With optB88-vdW, we obtain for a silicon dopant on a germanium site (SiGe) (site 4 of 4) in Sn₅Ge₇ in P2 (1/14 substitution) (remark: doubtful: it includes the strain energy of another functional's geometry) a ΔE_sub of 0.21 eV.
Calculations on Sb substituting for As in InGa3P3As in R3m (1 in 4) with mBEEF (remark: doubtful: it includes the strain energy of another functional's geometry) yield a ΔE_sub of 1.12 eV.
With r2SCAN+SOC, we obtain for As substituting for S (next to 1 Nb and 2 Ta) in TaNb2WS8 in Pmm2 (1 in 16) (remark: doubtful: it includes the strain energy of another functional's geometry) a ΔE_sub of 2.33 eV.
With GGA-PBEsol, we obtain for a niobium dopant on a tantalum site (Nb_Ta) in HfTaVSi₆ in P2 (1/4 substitution) a ΔE_sub of -0.21 eV.